DFT results

c-Si, complex formed by gold on a lattice site and an iron interstitial (Au_Si–Fe_i), charge -1, spin 2, about Cs symmetry, nucleus: Fe with 9 Si at 2.41 to 2.88 Å and 1 Au at 2.53 Å, part of the defect and with the most spin / HSE06 (remark: transition-metal guests' couplings missed their lab check; the ground state is unsure; the orbital term is left out, and may be large) / ⁵⁷Fe hyperfine principal value of smallest magnitude -1.96 MHz / ⁵⁷Fe principal HFCC (middle of the three by magnitude) -7.14 MHz / largest-magnitude principal value of the ⁵⁷Fe hyperfine tensor -9.35 MHz / ⁵⁷Fe Fermi contact hyperfine term due to core spin polarization -24.2 MHz
zincblende BN, iron incorporated on the boron sublattice (Fe_B), charge -1, spin 2, about D2d symmetry, nucleus: Fe with 4 N at 1.84 Å, part of the defect and with the most spin / HSE06 (remark: transition-metal guests' couplings missed their lab check; the orbital term is left out, and may be large) / ⁵⁷Fe hyperfine principal value of smallest magnitude 0.41 MHz / ⁵⁷Fe principal HFCC (middle of the three by magnitude) -16.5 MHz / largest-magnitude principal value of the ⁵⁷Fe hyperfine tensor -16.5 MHz / ⁵⁷Fe Fermi contact hyperfine term due to core spin polarization -25.7 MHz